Simulation summary

With PET-OMAD-S (machine-learned potential), we obtain for In3Ga2B2As7 [#160] (remark: without LO-TO splitting) an ω_max(Γ) of 603 cm-1.
Calculations on ScNbV4 [#216] with r2SCAN yield a crystallographic density D_x of 6.021 g cm⁻³, an average nearest-neighbor distance ⟨d_NN⟩ of 2.699 angstrom, an a-axis lattice constant of 7.223 angstrom and an average of the 16 shortest interatomic distances from the Nb site of 3.028 angstrom.
With rev-vdW-DF2, we obtain for ZrTi [#164] (4/4 SL) a calculated electronic band gap of 0.00 eV.
With LDA, we obtain for MgCdSSe [#123] (remark: without LO-TO splitting) an ω_max(Γ) of 238 cm-1.
Calculations on Ta2CN [P3m1] with AM05 yield a mean density of states in a window of roughly ±0.2 eV centred on E_F of 0.585 states/eV per atom and a mean Fermi velocity ⟨v_F⟩ of 3.486 10⁵ m/s.
Calculations on K2In2PbSn [#99] with BLYP (remark: doubtful) yield a mean density of states in a window of roughly ±0.4 eV centred on E_F of 0.363 states/eV per atom.
Calculations on Cd5S3SeTe [#44] with r²SCAN+D3(BJ) (remark: doubtful) yield a direction-averaged hole mass m_h (harmonic mean) of 0.610 m₀.
With BEEF-vdW, we obtain for MnFe2Co [#166] a formation energy per atom of 0.16 eV atom⁻¹.
Calculations on TaNbCo2Si2 [#115] with MACE-MPA-0 (machine-learned potential) yield a softest optical mode frequency at q = 0 (negative if unstable) of 113.5 cm-1.
Calculations on Hf3GeO8 [#47] with MS1 yield an atomic volume of 11.8 Å3/atom.
Calculations on SrHfV2O8 [#12] (uniaxial [001] strain of -0.75%) with PBEsol (remark: without LO-TO splitting) yield an ω_max(Γ) of 962 cm-1.
Calculations on NaCaAt3 [P63/mmc] with HSE06 yield a calculated electronic band gap of 2.46 eV.
With HSE06, we obtain for ZnZr3 [P63/mmc] an atomic volume of 20.7 Å3/atom.
With PBEsol, we obtain for In6PAs4Sb [#25] a formation energy per atom of -0.16 eV atom⁻¹.
Calculations on In2PbBr2I2 [C2/m] (+2.4% biaxial strain in the (100) plane) with HSE06 yield a calculated minimum direct energy gap of 2.194 eV.
With PBEsol, we obtain for NaBiTi2O6 [#44] (remark: doubtful) an average electron effective mass of 0.91 m₀.